Calculated properties

When a neutral Si vacancy (site 1 of 2) in BaSrMg2Si2 [P4mm] (24-atom cell) is calculated with hybrid DFT (HSE06), the density of states within about 0.4 eV of the Fermi level is 0.251 states/eV per atom.